First-principles data

w-AlN, native aluminum interstitial, in the q = -1 charge state by r²SCAN → Bader charge of Al (one atom 0.0 Å from the defect's centre) -0.24 e, Bader charge of N (one atom 1.8 Å from the defect's centre) -2.56 e, Bader charge of Al (one atom 2.2 Å from the defect's centre) 2.28 e, Bader charge of N (mean over 2 atoms 2.5 Å from the defect's centre) -2.39 e, Bader charge of Al (mean over 2 atoms 2.5 Å from the defect's centre) 2.38 e, Bader charge of Al (mean over 2 atoms 2.6 Å from the defect's centre) 2.37 e
clean α-Al<sub>2</sub>O<sub>3</sub>(0001) slab, surface Al atom (bonded to 3 O, and to N of the adsorbate; 0.4 Å above the adsorbate-free surface's top heavy atom; one of 2 alike) beside the adsorbed product of the step Hf(NEtMe)4 → Hf(NEtMe)3* + NEtMe*, 0.73 nm⁻² coverage by r²SCAN on r²SCAN+rVV10 geometries (remark: the product may have lower forms) → Bader charge of Al (ground state) 2.46 e, Bader charge of Al (with the core hole, counting its charge) 2.91 e
pristine RuAl (110) facet, surface Al atom (bonded to 6 Ru and 3 Al, and to Mo of the adsorbate; 0.2 Å below the adsorbate-free surface's top heavy atom) beside intact adsorbed MoOCl4, 1.00 nm⁻² coverage by r²SCAN on r²SCAN+rVV10 geometries (remark: at best metastable, as a reacted form is lower) → Bader charge of Al (ground state) 1.92 e, Bader charge of Al (with the core hole, counting its charge) 0.46 e
pristine NiAl (110) facet, surface Al atom (bonded to 6 Ni and 4 Al, and to B of the adsorbate; level with the adsorbate-free surface's top heavy atom; one of 2 alike) beside reacted B2H6 (split into B2H5 (on Al and Ni) and H (on Ni)), 1.08 nm⁻² coverage by r²SCAN on r²SCAN+rVV10 geometries (remark: other products may be lower) → Bader charge of Al (ground state) 1.75 e, Bader charge of Al (with the core hole, counting its charge) 0.17 e, range of the initial-state Al 2p3/2 shifts over the like atoms (highest less lowest) 0.07 eV